Computed values

We ran DFT-PBEsol on hexagonal Sc₂C (P6₃mc) and found that its density of states within about 0.2 eV of the Fermi energy is 0.861 states/eV per atom, its direction-averaged Drude plasma frequency is 2.183 eV, its Drude plasma frequency for light polarized in the basal plane is 2.505 eV, its c-axis Drude plasma frequency is 1.321 eV, its direction-averaged resistivity scaling figure of merit (ρ0λ) is 19.48 10⁻¹⁶ Ω m² and its basal-plane resistivity scaling figure of merit (ρ0λ) is 15.10 10⁻¹⁶ Ω m². When Mg2Pd3Ga (P-3m1) is calculated with r2SCAN+D3(BJ)-ATM, the density of states within about 0.2 eV of the Fermi energy is 0.368 states/eV per atom.